Computed values

amorphous Ga-Zn oxide (Ga:Zn = 1:1), Zn atom (bonded to 4 O; 3.15 Å from the defect) at an O vacancy (charge +2; the missing O was bonded to 2 Ga and 1 Zn; nearest metals Zn at 1.6 Å, Ga at 2.2 Å, Ga at 2.6 Å, Zn at 3.2 Å and Ga at 3.3 Å) by r²SCAN (remark: such values missed their lab check; a learned potential made the glass; includes a lasting rearrangement of the glass) → ⁶⁷Zn quadrupole coupling C_Q (eQV_zz/h) 41.4 MHz, EFG tensor asymmetry 0.28